## Ni2Si (space group Pnma), Ca impurity, chemical potentials bounded by the elemental phases or spontaneous vacancy formation, competing compounds not considered
PBEsol on r2SCAN geometries results
remark: the same calculation in r2SCAN missed its lab check; this route is in doubt
equilibrium activation energy of diffusion by Ni vacancies, from its most stable site (Ni-rich): 4.20 eV
equilibrium activation energy of diffusion by Ni vacancies, from its most stable site (Si-rich): 1.56 eV

## NiAl (space group Pm-3m), dissolved Cr, rich limits set by the pure elements or spontaneous vacancies, ignoring other compounds
RPBE on r2SCAN geometries results
remark: the same calculation in r2SCAN missed its lab check; this route is in doubt
equilibrium activation energy of diffusion by Ni vacancies, from its most stable site (Ni-rich): 4.69 eV
equilibrium activation energy of diffusion by Ni vacancies, from its most stable site (Al-rich): 2.39 eV

## Ni3Si (space group Pm-3m), Cu impurity, chemical potentials bounded by the elemental phases or spontaneous vacancy formation, competing compounds not considered
PBEsol on r2SCAN geometries results
remark: the same calculation in r2SCAN missed its lab check; this route is in doubt
equilibrium activation energy of diffusion by Ni vacancies, from its most stable site (Ni-rich): 2.74 eV
equilibrium activation energy of diffusion by Ni vacancies, from its most stable site (Si-rich): 2.03 eV